Computed values

Formula; System; Theory; Remark; Result
perovskite SrZrO3 with 2 substitutional Y_Zr and 1 V_O in 8 formula units; most stable configuration found, fully relaxed, Pm symmetry, pseudocubic a ≤ b ≤ c, clamped single-domain values at 0 K; r2SCAN+rVV10 with PBEsol's Born charges and ε∞; "this method missed its lab check; the cell is polar, so this may be a frozen ferroelectric's response"; "average total (electronic + ionic) dielectric constant 31.7; static dielectric constant along a 38.5; b-axis static dielectric constant 28.0; total (ionic + electronic) dielectric constant in the c direction 28.6"
Hf0.5Zr0.5O2:Ga,Sc (P21/c monoclinic), Ga on 3.12% and Sc on 3.12% of cation sites, compensating vacancies on 1.56% of O sites; fully relaxed, single Hf15Zr15GaScO63 SQS; r2SCAN+rVV10; -; "mean static relative permittivity at constant strain 18.5; minimum principal static dielectric constant (clamped, constant strain) 15.6; intermediate principal static dielectric constant at constant strain 19.5; highest principal static relative permittivity at constant strain 20.5"
polar orthorhombic (Pca21) ZrO2 with La on 6.25% of the cation sites, Sc on 6.25% of the cation sites and compensating vacancies on 3.12% of the O sites; stress-free, one quasi-random Zr28La2Sc2O62 cell; r2SCAN+rVV10; a more distorted form of the stress-free polar phase is lower; "mean static relative permittivity at constant strain 26.1; εa at fixed strain (static, long axis) 22.2; clamped static relative permittivity along b 26.0; εcc(0) at fixed strain, c being the polar axis 30.2"
SrZrO3 perovskite containing 1 zirconium vacancy and 2 oxygen vacancies per 8 formula units; stress-free P1 cell, most stable ordering found, pseudocubic frame with a ≤ b ≤ c, single-domain state at 0 K, strain held fixed; r2SCAN+rVV10 with PBEsol's Born charges and ε∞; "this method missed its lab check; the perovskite cell is partly reconstructed"; "average total (electronic + ionic) dielectric constant 20.8; static dielectric constant along a 17.3; b-axis static dielectric constant 21.7; total (ionic + electronic) dielectric constant in the c direction 23.3"
perovskite BaTiO3 with 3 La for Ba and 3 Al for Ti in 8 formula units; one quasi-random cell, stress-free, space group Cm, pseudocubic axes a ≤ b ≤ c, single domain at 0 K and fixed strain; r2SCAN+rVV10 with PBEsol's Born charges and ε∞; "this method missed its lab check; functionals disagree over twofold along one direction; the cell is polar, so this may be a frozen ferroelectric's response"; "average total (electronic + ionic) dielectric constant 197; static dielectric constant along a 64.3; b-axis static dielectric constant 264; total (ionic + electronic) dielectric constant in the c direction 264"
Nd/Al co-doped CaTiO3 perovskite (1 Nd replacing Ca and 1 Al replacing Ti per 8 f.u.); one stress-free quasi-random supercell, space group: P1, pseudocubic axes: a ≤ b ≤ c, single domain, temperature: 0 K, strain: fixed; r2SCAN+rVV10 with PBEsol's Born charges and ε∞; "this method missed its lab check; the perovskite cell's tilts and polarity may come from its cation order; the cell is polar, so this may be a frozen ferroelectric's response; r2SCAN+rVV10 overestimates undoped CaTiO3's permittivity"; "average total (electronic + ionic) dielectric constant 154; static dielectric constant along a 153; b-axis static dielectric constant 195; total (ionic + electronic) dielectric constant in the c direction 115"
tetragonal (P42/nmc) ZrO2:La,H with La at a cation-site fraction of 3.12% and H at an anion-site fraction of 1.56%; fully relaxed, single Zr31LaO63H SQS; r2SCAN; "the same calculation in r2SCAN+rVV10 missed its lab check; functionals disagree widely"; "mean static relative permittivity at constant strain 85.9; minimum principal static dielectric constant (clamped, constant strain) 18.6; intermediate principal static dielectric constant at constant strain 85.0; highest principal static relative permittivity at constant strain 154.2"
K/Ta co-doped perovskite CaTiO3 (1 K_Ca + 1 Ta_Ti per 8 f.u.); one stress-free quasi-random supercell, space group: P1, pseudocubic axes: a ≤ b ≤ c, single domain, temperature: 0 K, strain: fixed; r2SCAN+rVV10 with PBEsol's Born charges and ε∞; "this method missed its lab check; the perovskite cell's tilts and polarity may come from its cation order; the cell is polar, so this may be a frozen ferroelectric's response; r2SCAN+rVV10 overestimates undoped CaTiO3's permittivity"; "average total (electronic + ionic) dielectric constant 177; static dielectric constant along a 202; b-axis static dielectric constant 236; total (ionic + electronic) dielectric constant in the c direction 91.4"
Sn-doped polar orthorhombic Hf0.5Zr0.5O2 (Pca2₁) with Sn on 6.25% of cation sites; (111) film, in-plane biaxial strain +2%, a single quasi-random Hf15Zr15Sn2O64 configuration; LDA; not checked against measurements; "mean static relative permittivity at constant strain 24.9; static dielectric constant normal to the film at fixed strain 23.1; mean electronic dielectric constant 5.31; εa at fixed strain (static, long axis) 20.7; clamped static relative permittivity along b 27.1; εcc(0) at fixed strain, c being the polar axis 27.0"
(110) superlattice composed of the perovskites SrTiO3 and SrHfO3; superlattice of 3 and 1 alternating cation planes, stress-free, P21, pseudocubic a ≤ b, clamped single domain at 0 K; PBEsol; "the same calculation in r2SCAN+rVV10 missed its lab check; the cell is polar, so this may be a frozen ferroelectric's response; omits the quantum motion that keeps real SrTiO3 non-polar"; "average total (electronic + ionic) dielectric constant 89.7; out-of-plane static dielectric constant 87.4; static dielectric constant along a 125; b-axis static dielectric constant 104; total (ionic + electronic) dielectric constant in the c direction 40.0"
polar orthorhombic (Pca21) HfO2 with Ba on 6.25% of the cation sites and Ta on 12.5% of the cation sites; stress-free, one quasi-random Hf26Ta4Ba2O64 cell; PBEsol; -; "mean static relative permittivity at constant strain 25.3; εa at fixed strain (static, long axis) 22.8; clamped static relative permittivity along b 28.2; εcc(0) at fixed strain, c being the polar axis 24.8"
tetragonal (P42/nmc) Hf0.75Zr0.25O2 with Gd on 6.25% of the cation sites and compensating vacancies on 1.56% of the O sites; stress-free, one quasi-random Hf23Zr7Gd2O63 cell; LDA; the same calculation in r2SCAN+rVV10 missed its lab check; "mean static relative permittivity at constant strain 40.4; minimum principal static dielectric constant (clamped, constant strain) 25.5; intermediate principal static dielectric constant at constant strain 41.8; highest principal static relative permittivity at constant strain 53.9"
tetragonal (P42/nmc) Hf0.5Zr0.5O2:La,F with La at a cation-site fraction of 12.5% and F at an anion-site fraction of 6.25%; fully relaxed, single Hf14Zr14La4O60F4 SQS; LDA; "the same calculation in r2SCAN+rVV10 missed its lab check; the tetragonal cell is distorted, and is tetragonal only on average"; "mean static relative permittivity at constant strain 30.6; minimum principal static dielectric constant (clamped, constant strain) 25.2; intermediate principal static dielectric constant at constant strain 30.0; highest principal static relative permittivity at constant strain 36.8"
monoclinic (P21/c) HfO2 with Eu on 18.8% of the cation sites and compensating vacancies on 4.69% of the O sites; stress-free, one quasi-random Hf26Eu6O61 cell; PBEsol; -; "mean static relative permittivity at constant strain 18.0; minimum principal static dielectric constant (clamped, constant strain) 15.9; intermediate principal static dielectric constant at constant strain 18.6; highest principal static relative permittivity at constant strain 19.6"
Hf0.5Zr0.5O2 with the monoclinic P21/c structure and dual cation substitution by Sc (9.38%) and V (9.38%); fully relaxed, single Hf13Zr13Sc3V3O64 SQS; LDA; -; "mean static relative permittivity at constant strain 22.8; minimum principal static dielectric constant (clamped, constant strain) 17.9; intermediate principal static dielectric constant at constant strain 24.6; highest principal static relative permittivity at constant strain 26.0"
anatase polymorph of TiO2 doped substitutionally with 1 Dy (for Ti) and interstitially with 1 H per 16 formula units; lowest-energy configuration found, zero stress, SG Pm, ideal anatase axes a ≤ b, single-domain, 0 K, strain held fixed; r2SCAN+rVV10 with PBEsol's Born charges and ε∞; "this method missed its lab check; functionals disagree on whether it's polar"; "average total (electronic + ionic) dielectric constant 44.9; static dielectric constant along a 54.5; b-axis static dielectric constant 52.9; total (ionic + electronic) dielectric constant in the c direction 27.1"
polar o-phase Hf0.5Zr0.5O2 (Pca21, No. 29) with Se at an anion-site fraction of 1.56%; fully relaxed, single Hf16Zr16O63Se SQS; r2SCAN; -; "mean static relative permittivity at constant strain 24.4; εa at fixed strain (static, long axis) 21.7; clamped static relative permittivity along b 26.3; εcc(0) at fixed strain, c being the polar axis 25.2"
perovskite PbTiO3 with 6 Ti replaced by Zr in a supercell of 8 formula units; SQS (one configuration), zero-stress relaxation, monoclinic Cc, pseudocubic a ≤ b ≤ c, single domain at 0 K, constant strain (clamped); PBEsol; "the same calculation in r2SCAN+rVV10 missed its lab check; the cell is polar, so this may be a frozen ferroelectric's response"; "average total (electronic + ionic) dielectric constant 87.3; static dielectric constant along a 98.9; b-axis static dielectric constant 98.9; total (ionic + electronic) dielectric constant in the c direction 64.0"
perovskite CaTiO3 with 6 Nd for Ca and 6 Al for Ti in 8 formula units; one quasi-random cell, stress-free, space group Pm, pseudocubic axes a ≤ b ≤ c, single domain at 0 K and fixed strain; PBEsol; "the same calculation in r2SCAN+rVV10 missed its lab check; r2SCAN+rVV10 overestimates undoped CaTiO3's permittivity"; "average total (electronic + ionic) dielectric constant 27.9; static dielectric constant along a 32.3; b-axis static dielectric constant 26.0; total (ionic + electronic) dielectric constant in the c direction 25.4"
Hf0.25Zr0.75O2 in the tetragonal P42/nmc structure with Ba replacing 3.12% of the cations, charge-balanced by vacancies on 1.56% of the O sites; fully relaxed, single Zr24Hf7BaO63 SQS; HSE06; "the same calculation in r2SCAN+rVV10 missed its lab check; the tetragonal cell is distorted, and is tetragonal only on average"; "mean static relative permittivity at constant strain 33.1; minimum principal static dielectric constant (clamped, constant strain) 21.2; intermediate principal static dielectric constant at constant strain 34.7; highest principal static relative permittivity at constant strain 43.4"
anatase TiO2 with 3 B for Ti and 1 interstitial B in 12 formula units; lowest arrangement found, stress-free, space group P1, the ideal anatase cell's axes a ≤ b, single domain at 0 K and fixed strain; PBEsol; the same calculation in r2SCAN+rVV10 missed its lab check; "average total (electronic + ionic) dielectric constant 23.3; static dielectric constant along a 26.0; b-axis static dielectric constant 26.9; total (ionic + electronic) dielectric constant in the c direction 16.9"
perovskite SrZrO3 with 1 Al for Zr and 1 interstitial H in 8 formula units; lowest arrangement found, stress-free, space group P1, pseudocubic axes a ≤ b ≤ c, single domain at 0 K and fixed strain; r2SCAN+rVV10 with PBEsol's Born charges and ε∞; "this method missed its lab check; the cell is polar, so this may be a frozen ferroelectric's response"; "average total (electronic + ionic) dielectric constant 35.7; static dielectric constant along a 36.7; b-axis static dielectric constant 32.8; total (ionic + electronic) dielectric constant in the c direction 37.5"
HfO2 with the monoclinic P21/c structure and dual cation substitution by Sr (3.12%) and Nb (6.25%); fully relaxed, single Hf29Nb2SrO64 SQS; r2SCAN+rVV10; -; "mean static relative permittivity at constant strain 18.5; minimum principal static dielectric constant (clamped, constant strain) 14.8; intermediate principal static dielectric constant at constant strain 19.5; highest principal static relative permittivity at constant strain 21.2"
RP Sr4Zr3O10; (001)-oriented film under 0% biaxial strain, space group P21/c, axes of the ideal Ruddlesden-Popper cell with a ≤ b, single domain, 0 K, constant strain; PBEsol; "not checked against measurements; the Ruddlesden-Popper cell can't hold tilts that may lower it"; "average total (electronic + ionic) dielectric constant 30.3; static out-of-plane permittivity 22.3; static dielectric constant along a 34.3; b-axis static dielectric constant 34.3; total (ionic + electronic) dielectric constant in the c direction 22.3"